{"formula": "monoclinic ZrO2", "sg": "P2_1/c, #14", "case": "interstitial C atom (C_i), charge -1, spin 1/2, about C1 symmetry, nucleus: Zr with 7 O at 2.13 to 2.33 Å and 1 C at 2.19 Å, 2.19 Å from the atom with the most spin", "xc": "HSE06", "remark": "this charge is never the stable one", "f-orbital spin population in the atom's PAW sphere [electrons]": 0.001}